First-principles data

According to HISS, PdO2F (C222_1) has a calculated E_g of 0.00 eV. At the WC level, Ni3Sn-type LaAl3 (P63/mmc) shows a calculated E_g of 0.00 eV. According to DD-PBE0, ordered Mg0.5Zn0.5KF3 (Fm-3m) (fixed MgZnTl2F6 cell) has a calculated E_g of 11.48 eV. At the B3LYP level, Ba6Se3TeS2 (C2/m) shows a calculated E_g of 3.15 eV. At the HISS level, famatinite-type Cu3AsSe4 (+1.6% [001] uniaxial strain) (remark: doubtful) shows a calculated E_g of 0.94 eV. In experiments on unstrained Cu3AsSe4 (I-42m), the band gap is 0.88 eV (298 K). At the HSE06 level, MgSc2HfO6 (R-3) shows a calculated E_g of 6.45 eV. According to r2SCAN+D4, CdHg6Te7 (R3m) has a calculated E_g of 0.00 eV. According to WC, Zr2N2Te (P6_3/mmc) has a calculated E_g of 0.00 eV. At the GGA-PBEsol level, Mg3HfZr2Ni6 (Immm) shows a calculated E_g of 0.00 eV. At the LDA level, Zr4GaC2S (P-6m2) shows a calculated E_g of 0.00 eV. At the r2SCAN50 level, ScSbF6 (C2/m) (fixed InSbF6 cell) shows a calculated E_g of 8.67 eV. At the HISS level, GdCuMnGe2 (I-4m2) shows a calculated E_g of 0.00 eV. At the HSE06+D3(BJ) level, SnPtS3Se (Cm) shows a calculated E_g of 1.16 eV. According to PBE0@PBE, GaAlN2 (P3m1) has a calculated E_g of 4.89 eV. According to GW (G0W0@r2SCAN), ZrAuIn (F-43m) (fixed TiAuIn cell) has a calculated E_g of 0.74 eV. According to HSEsol, TiNbRu3Ga (Amm2) (+3% uniaxial strain along [001]) has a calculated E_g of 0.00 eV.